Simulation summary

We ran r2SCAN+D3(BJ) on Fe substituting for Sb (3-fold site) in Sb2AsS2 in C2/m (1 in 12) and found that its energy of substitution is 1.59 eV.

We ran PET-MAD-S 1.6 (machine-learned potential) on Al substituting for Mo in A15 Mo3Si in Pm-3n (1 in 24) and found that its energy of substitution is 0.50 eV.

When a Mg substitutional on Li in LiH$_2$AsOF$_6$ in Imma (substituted fraction x = 1/4) is calculated with r2SCAN+rVV10 (remark: doubtful: it includes the strain energy of another functional's geometry), the energy of substitution is -0.20 eV.

We ran MACE-MPA-0 (machine-learned potential) on S substituting for O (site 1 of 9) in TiO in Pm (1 in 18) and found that its energy of substitution is 3.82 eV.

We ran r2SCAN on a Pb substitutional on Ag in AgRb$_2$Br$_3$ in Pnma (substituted fraction x = 1/8) and found that its energy of substitution is 1.01 eV.

When P substituting for S (site 4 of 4) in VSn3S4Te4 in P3m1 (1 in 12) is calculated with r2SCAN+D3(BJ) (remark: doubtful: it includes the strain energy of another functional's geometry), the energy of substitution is 1.82 eV.

When a Cd substitutional on Al in AlCu$_2$CaS$_4$ in I$\bar{4}$2m (substituted fraction x = 1/4) is calculated with r2SCAN, the energy of substitution is 2.57 eV.

We ran HSE06 on a Sn substitutional on C (site 1 of 6) in WNb$_2$Si$_3$C$_6$ in P3m1 (substituted fraction x = 1/24) and found that its energy of substitution is 6.58 eV.

When an In substitutional on Zn in Ir$_2$ZnTe$_4$ in I4$_1$/amd (substituted fraction x = 1/4) is calculated with LDA (remark: doubtful: it includes the strain energy of another functional's geometry), the energy of substitution is 0.52 eV.

We ran r2SCAN on Pb substituting for Ga in Sr3Ga3Ge2TaO14 in P321 (1 in 6) and found that its energy of substitution is 4.07 eV.

When Nb substituting for Sc in ScIrCoGa in F-43m (1 in 8) is calculated with r2SCAN, the energy of substitution is 0.00 eV.

When Ti substituting for Hf in CaHfIr in P4/nmm (1 in 8) is calculated with r2SCAN, the energy of substitution is 0.18 eV.

When a Bi substitutional on S (site 2 of 6) in Zn$_5$Hg$_2$S$_6$Te in R3m (substituted fraction x = 1/18) is calculated with PBEsol, the energy of substitution is 1.89 eV.

When Au substituting for Ni (site 7 of 7) in IrNi7GeSi7 in Pm (1 in 14) is calculated with SevenNet-l3i5 (machine-learned potential), the energy of substitution is 1.51 eV.

We ran HSE06 on a Pd substitutional on Ti in 1T-TiS$_2$ in P$\bar{3}$m1 (substituted fraction x = 1/9) (remark: doubtful: it includes the strain energy of another functional's geometry) and found that its energy of substitution is 4.14 eV.

We ran PBEsol on a W substitutional on Sc (next to 3 Si and 3 Te) in Sc$_8$Si$_3$Te$_4$Se in R$\bar{3}$m (substituted fraction x = 1/16) and found that its energy of substitution is 3.24 eV.